First-principles data

We ran r²SCAN+rVV10 on a loss peak (mostly the O-H stretch of hydrogen-bonded OH bonded to Hf and Si) in the infrared difference spectrum (after less before, reacting groups only, field normal to the surface, 20 cm-1 line width) of the step O-HfBr3* + NH3 → O-HfBr2(NH2)* + HBr (earlier: HfBr4 binds at O-H and loses Br as HBr) on OH-terminated α-cristobalite SiO₂(101) with 4.9 single Si-OH groups per nm² (lateral cell size 1.6 nm²) (remark: not checked against measurements; the product may have lower forms) and found that its loss of infrared intensity per cell, expressed as that of a single line of equal height is 1.3 km/mol. When a loss peak (mostly the O-H stretch of weakly hydrogen-bonded OH bonded to Ga) in the infrared difference spectrum (after less before, reacting groups only, field normal to the surface, 20 cm-1 line width) of the step O-GaMe2* + H2O → O-GaMe(OH)* + CH4 (earlier: GaMe3 binds at O-H and loses Me as CH4) on amorphous InGaZnO4 with 6.9 OH per nm² (1.2 nm² cell) is calculated with r²SCAN+rVV10 (remark: not checked against measurements; one small patch, and a learned potential made the glass; the product may have lower forms), the loss of infrared intensity per cell, expressed as that of a single line of equal height is 1.2 km/mol.